Q: What does r²SCAN give for rhombohedral Ag3TaS3Te (No. 160)?
A: The hole eff. mass (directional harmonic avg.) is 0.694 m0.

Q: What does r²SCAN give for Ga4AsP2Sb (I-4)?
A: The hole eff. mass (directional harmonic avg.) is 0.207 m0 and the formation energy referenced to the I-42m phases of Ga4P3Sb and Ga4As3Sb is -2.841 meV atom⁻¹.

Task: estimate the r²SCAN result for rhombohedral Y3Lu3WO12 (No. 146) (remark: doubtful).
Answer: hole eff. mass (directional harmonic avg.) 2.309 m0

Task: estimate the r²SCAN result for trigonal MgCd7SSe7 (No. 156).
Answer: hole eff. mass (directional harmonic avg.) 0.374 m0

Q: What does TASK give for KGeSb (P63mc)?
A: The hole eff. mass (directional harmonic avg.) is 0.483 m0.

Task: estimate the PBEsol result for monoclinic ZnCdOS (No. 9).
Answer: hole eff. mass (directional harmonic avg.) 0.232 m0, G_VRH 24.57 GPa, polycrystalline Young's modulus (Hill) 67.73 GPa, frequency of the highest optical mode at Γ in the computed cell 472.9 cm^-1, formation energy referenced to the I-42d phases of Cd2OS and Zn2OS -2.459 meV atom⁻¹ and Poisson's ratio from the Hill-averaged bulk and shear moduli 0.378

Q: What does TASK give for Sr3Bi2Se6 (R-3m)?
A: The hole eff. mass (directional harmonic avg.) is 0.695 m0.

Task: estimate the MS2 result for CsLi2VO4 (I-42m) (remark: doubtful).
Answer: hole eff. mass (directional harmonic avg.) 1.414 m0

Q: What does r2SCAN+D3(BJ)-ATM give for CsK2BiF6 (R3) (remark: doubtful)?
A: The hole eff. mass (directional harmonic avg.) is 3.554 m0.

Task: estimate the r²SCAN result for rhombohedral TlLaSTe (No. 160).
Answer: hole eff. mass (directional harmonic avg.) 0.366 m0

Q: What does rVV10 give for monoclinic HfTh2O3I6 (No. 8)?
A: The hole eff. mass (directional harmonic avg.) is 0.450 m0, the G_VRH is 18.05 GPa, the polycrystalline Young's modulus (Hill) is 47.77 GPa, the frequency of the highest optical mode at Γ in the computed cell is 466.5 cm^-1, the formation energy referenced to the R3m phases of ThOI2 and HfOI2 is 11.71 meV atom⁻¹ and the Poisson's ratio from the Hill-averaged bulk and shear moduli is 0.323.

Task: estimate the PBEsol result for CdSnZn2Te4 (I-4).
Answer: hole eff. mass (directional harmonic avg.) 0.465 m0

Task: estimate the LDA result for trigonal Pb2HgZnS4 (No. 156).
Answer: hole eff. mass (directional harmonic avg.) 0.362 m0

Task: estimate the HSE06 result for rhombohedral NaLi2P (No. 160) (remark: doubtful).
Answer: hole eff. mass (directional harmonic avg.) 0.460 m0

Q: What does r²SCAN give for trigonal CaAg2Te2 (No. 164)?
A: The hole eff. mass (directional harmonic avg.) is 0.286 m0.

Task: estimate the r²SCAN result for tetragonal CsBaP (No. 129) (remark: doubtful).
Answer: hole eff. mass (directional harmonic avg.) 1.140 m0